Simulation summary

NaLiGeTeO6 in R3, +2% isotropic strain within the (0001) plane by r²SCAN -> calculated smallest direct gap 3.743 eV
Mo2WRu4Co in C2/m, P = 5 GPa by r²SCAN -> calculated band gap 0.00 eV
TaCu4Al5 in P4/mmm by r2SCAN-L (remark: doubtful: it includes the strain energy of another functional's geometry) -> formation energy -0.17 eV/atom
V3Hf2Ta3C8 in P2/m by HSE -> calculated band gap 0.00 eV